Simulation summary

r²SCAN predicts that an O atom (bonded to 4 In; 2.89 Å from the defect) at an O vacancy (charge +2; the missing O was bonded to 3 In; nearest metals In at 2.2 Å, In at 2.4 Å, In at 2.7 Å, Zn at 2.9 Å and In at 3.4 Å) in amorphous indium zinc oxide with an atomic In:Zn ratio of 5:1 (remark: not checked against measurements; a learned potential made the glass; without the cell's charged background, about 0.2 eV higher per unit of positive charge; with the core hole its sign may differ) has an initial-state O 1s binding-energy shift (relative to its element's mean in the defect-free film) of 0.42 eV and an initial-state O 1s binding-energy shift (relative to the same atom without the defect) of -0.06 eV. GGA-PBEsol predicts that α-PbO2-type TiO2 with 1 Y for Ti and 1 V for Ti in 16 formula units (lowest arrangement found, stress-free) (remark: the same calculation in r2SCAN+rVV10 missed its lab check; the rutile cell can't hold a distortion that may lower it; these methods wrongly put other TiO2 phases below rutile; the α-PbO2-type cell's phonons weren't tested) has an energy relative to the rutile phase of -35.2 meV per formula unit. HSE06 gives Ga on Zr's site in monoclinic ZrO2 (P21/c) (net spin 1 μB at charge 0 and 0 μB at charge -1) (remark: the same atoms are lower as another defect) a mass-weighted displacement ΔQ between the charge states (0/-1) of 3.19 amu^½ Å and a largest displacement of an atom between the charge states (0/-1) of 0.27 Å. rev-vdW-DF2 gives the reaction Ir(cod)(Cp)* + O* → Ir(cod)* + cyclo[CH(O)CHCHCHCH]* on Ir(211) (cod: 1,5-cyclooctadiene) (remark: the saddle is only one stage's, and another may be higher; the barrier may be far too high, as the path may not begin at the reactant's lowest pose; DFT didn't follow the whole path) a Ir-C distance in the transition state (breaking bond) of 3.40 Å, a C-O distance in the transition state (forming bond) of 1.48 Å, a magnitude of the transition state's imaginary frequency (rigid slab) of 30 cm-1, a net Bader charge on the adsorbate in the transition state of -0.48 e and a zero-point correction to the forward barrier of -0.07 eV. rev-vdW-DF2 predicts that the elementary step HCHO* → HCO* + H* on CH2CHCH2-covered Ru(0001) with 2.9 preadsorbed CH2CHCH2 per nm² (1.02 nm² cell) (remark: this method missed its lab check on clean surfaces' barriers) has an activation barrier from the adsorbed reactant of 0.15 eV and an energy of the transition state less that on the clean surface, both relative to the gas of -0.08 eV. HSE06//r2SCAN+rVV10 gives β-Si3N4(0001) terminated by 6.0 OH and 6.0 NH per nm², after substitution of 4.0 OH per nm² by Br (1.50 nm² cell) (remark: the starting surface has a lower form) a highest occupied level of the slab's upper half (relative to vacuum) of -7.06 eV and a lowest unoccupied level of the slab's upper half (relative to vacuum) of -1.22 eV. HSE06 ΔSCF on r2SCAN+rVV10 geometries predicts that an O atom (bonded to Mo, and to La of the surface; one of 2 alike) of intact adsorbed MoO2Cl2 on hexagonal La2O3 with a bare (0001) surface (coverage 0.83 per nm²) (remark: its lab check passed, but had no case like this; the substrate's O line converged slowly; a little less sure, as it converged slowly) has a core-level O 1s binding-energy shift (relative to the substrate's own line) of 2.43 eV. r2SCAN+rVV10 predicts that the reaction NH3(g) → NH2* + H* (dissociative adsorption; NH2 goes to the In atom and H to the P atom) at two bonded surface atoms (bare In and bare P) on clean InP(110) surface (1.47 nm² cell) has a zero-point correction to the activation barrier (from the adsorbed state) of -0.14 eV, a zero-point correction to the transition-state energy (relative to the separated reactants) of -0.04 eV, a zero-point correction to the adsorption energy before reaction of 0.10 eV and a zero-point correction to the reaction energy (from the separated reactants to the product) of -0.01 eV. DD-PBE0 on HSE06 geometries predicts that a Pd_{Al} center in alpha-alumina (R-3c, rhombohedral) (charge -1, spin 1, about C3 symmetry, nucleus: Al with 6 O at 1.81 to 1.99 Å, 3.56 Å from the atom with the most spin, mean of 3 alike) (remark: the isotropic part lacks core polarization) has an isotropic ²⁷Al hyperfine coupling a of 0.94 MHz and an axial ²⁷Al hyperfine coupling b (A∥ = a + 2b) of 0.48 MHz. ωB97M-V/SMD//B3LYP-D4 predicts that the aqueous-phase reaction of F⁻ with Si(OH)3-SiH(SiH3)2 (Si cluster model) that breaks the Si-Si bond (3 further explicit waters, etchant at 1 mol/L, associative path) (remark: this method missed its lab check) has a Gibbs energy barrier at 25 °C (largest rise from the reactants or any minimum reached first) of 37.4 kJ/mol, a log10 of the Eyring rate per bond in s⁻¹ (25 °C, 1 mol/L of etchant) of 6.2 and a log10 of the second-order Eyring rate constant per bond in L mol⁻¹ s⁻¹ (25 °C, dilute limit) of 6.2. HSE06 predicts that Bi_{Si}-C_{Si} in diamond cubic silicon (Fd-3m, cubic) (in its lowest form at each charge) has a change in formation energy at a hydrostatic volume change of -1.5% (charge 0) of -63 meV, a change in formation energy at a hydrostatic volume change of +1.5% (charge 0) of 58 meV, a change in formation energy at -2% biaxial strain in the (001) plane in the most favourable orientation (charge 0) of -130 meV, a change in formation energy at +2% biaxial strain in the (001) plane in the most favourable orientation (charge 0) of 75 meV, a change in formation energy at -1% strain under uniaxial stress along [110] in the most favourable orientation (charge 0) of -67 meV and a change in formation energy at +1% strain under uniaxial stress along [110] in the most favourable orientation (charge 0) of -23 meV. r2SCAN ΔSCF on r2SCAN+rVV10 geometries predicts that a Hf atom (in Br2HHfO; bonded to O and 2 Br, and to 3 O of the surface) of the adsorbed product of the step O-HfBr3* + H2O → O-HfBr2(OH)* + HBr (earlier: HfBr4 binds at O-H and loses Br as HBr) on hydroxylated m-HfO2(-111) slab with 2.3 singly coordinated and 2.3 bridge-bonded OH groups per nm² of surface (coverage 0.76 per nm²) (remark: not checked against measurements; the product may have lower forms; less sure for a transition metal in a compound) has a final-state (screening) part of the Hf 4f7/2 shift (relative to Hf bonded to 4 Br in gaseous HfBr4) of -0.77 eV.